First-principles data

According to optB88-vdW//rev-vdW-DF2, NH<sub>2</sub>NH adsorbed on the MeCp-precovered Ru(0001) surface (1.9 MeCp/nm²) (surface cell area 1.59 nm²) (remark: the same calculation in rev-vdW-DF2 missed its lab check on clean surfaces; the clean surface's cell may differ in width) has a change in adsorption energy from the clean surface (positive if weaker) of 0.39 eV.

According to r²SCAN+rVV10//rev-vdW-DF2, CH<sub>3</sub>CH<sub>2</sub>O adsorbed on a (111) rhodium surface already carrying 1.9 ethylcyclopentadienyl ligands per square nanometer (surface cell area 1.57 nm²) (remark: the same calculation in rev-vdW-DF2 missed its lab check on clean surfaces; the slab's lower magnetic state isn't used; the clean surface's cell may differ in width) has a change in adsorption energy from the clean surface (positive if weaker) of 0.32 eV.

At the RPBE//rev-vdW-DF2 level, HI on Mo(321) with 5.4 preadsorbed I atoms per nm² (surface cell area 1.11 nm²) (remark: the same calculation in rev-vdW-DF2 missed its lab check on clean surfaces; it binds differently on the clean surface) shows a change in adsorption energy from the clean surface (positive if weaker) of 0.58 eV.

At the optB88-vdW//rev-vdW-DF2 level, SiH(CH3)3 adsorbed on Ir(111) precovered with 7.8 Si per nm² (1.03 nm² cell) (remark: the same calculation in rev-vdW-DF2 missed its lab check on clean surfaces; it may split as it lands) shows a change in adsorption energy from the clean surface (positive if weaker) of 0.04 eV.